Simulation summary

According to r2SCAN meta-GGA, dilute-limit Si incorporation in RhZr$_6$Te$_2$ (space group P$\bar{6}$2m) (remark: it replaces Te) has a solution energy at the solubility limit of 0.07 eV and a solute relaxation volume of -8.0 Å³ per solute atom.
At the r2SCAN meta-GGA level, dilute-limit Zn incorporation in η2-AlCu (remark: it replaces Al) shows a solution energy at the solubility limit of -0.09 eV and a solute relaxation volume of -1.0 Å³ per solute atom.
At the r2SCAN meta-GGA level, dilute-limit Sn incorporation in Pt$_8$Ti (space group I4/mmm) (remark: it replaces Ti) shows a solution energy at the solubility limit of 0.14 eV and a solute relaxation volume of 4.8 Å³ per solute atom.
According to r2SCAN meta-GGA, dilute-limit Rh incorporation in orthorhombic RuSrO$_3$ (remark: it replaces Ru) has a solution energy at the solubility limit of -0.03 eV, a solute relaxation volume of 0.4 Å³ per solute atom and a magnetic moment m of the solute of 0.2 μB.